First-principles data

CsPbO$_{6}$I in #149; r²SCAN; formation energy: -0.88 eV per atom
NbTa$_{3}$ in #131; PET-MAD-S 1.6 (machine-learned potential); formation energy: 0.00 eV per atom
Be3Hg2ZnSe6 in P3m1; r²SCAN; formation energy: -0.58 eV per atom
Y6Pd2LiAg3 in I4mm; MACE-MPA-0 (machine-learned potential); formation energy: -0.46 eV per atom
ZnIn$_{4}$As$_{4}$S in #160; HSE06; formation energy: -0.43 eV per atom
Ag2TeI4 in I4/m; r2SCAN+D3(BJ)-ATM; formation energy: -0.39 eV per atom
MgYZn$_{2}$Al in #119; PET-OMat-S (machine-learned potential); formation energy: -0.31 eV per atom
BaRuAs$_{2}$ in #166; r2SCAN+SOC; formation energy: -0.65 eV per atom
BaInAs in #156; LDA; formation energy: -0.76 eV per atom
CuAgMnSnSe$_{4}$ in #82; PET-OMat-S (machine-learned potential); formation energy: -0.32 eV per atom
Zr$_{2}$Mo in #164; BEEF-vdW; formation energy: 0.06 eV per atom
W$_{2}$Nb$_{2}$Si$_{3}$Ge in #6; WC (remark: doubtful: it includes the strain energy of another functional's geometry); formation energy: -0.19 eV per atom
Mg$_{2}$NaAlTe$_{4}$ in #121; PBEsol; formation energy: -0.71 eV per atom
PoCl in #12; LDA (remark: doubtful: it relaxed to a cell whose proportions differ from the given one's by over 8%); formation energy: -0.54 eV per atom
Al5Y in P4/mmm; r²SCAN; formation energy: -0.13 eV per atom
K$_{2}$PdS$_{2}$ in #71; r2SCAN+D3(BJ); formation energy: -1.15 eV per atom
Heusler Ag2CeIn; r²SCAN; formation energy: -0.36 eV per atom
V$_{4}$CrMn in #123; LDA; formation energy: -0.17 eV per atom
Ca$_{4}$HgO$_{5}$ in #87; PBEsol; formation energy: -2.51 eV per atom
Cs$_{3}$Rb$_{5}$S$_{4}$ in #6; PET-OMAD-S (machine-learned potential); formation energy: -1.03 eV per atom
MgCd$_{4}$Hg$_{3}$Te$_{8}$ in #156; r2SCAN+D3(BJ); formation energy: -0.45 eV per atom
NiIn2 in Fm-3m; PBEsol; formation energy: -0.15 eV per atom
K$_{2}$ThAu$_{2}$Te$_{4}$ in #12; PET-MAD-S 1.6 (machine-learned potential); formation energy: -1.04 eV per atom
TaNb2SiC4 in P3m1; rev-vdW-DF2; formation energy: 0.02 eV per atom
Ta$_{2}$NbAu$_{6}$ in #166; BEEF-vdW; formation energy: 0.02 eV per atom
Zr$_{3}$TiP$_{2}$S$_{4}$ in #6; vdW-DF2; formation energy: -1.48 eV per atom
W2SiGe in Pmmm; TPSS (remark: doubtful: it includes the strain energy of another functional's geometry); formation energy: 0.31 eV per atom
Rb2AgRhF6 in Fm-3m; WC; formation energy: -2.09 eV per atom
Hf$_{3}$SnSe$_{8}$ in #3; r²SCAN; formation energy: -1.11 eV per atom
NaPbSb in P4/nmm; r²SCAN; formation energy: -0.22 eV per atom
Mo2Ga in I4/mmm; PET-MAD-S 1.6 (machine-learned potential); formation energy: -0.07 eV per atom
CaAs$_{2}$ in #11; HSE06 (remark: doubtful: it includes the strain energy of another functional's geometry); formation energy: -0.81 eV per atom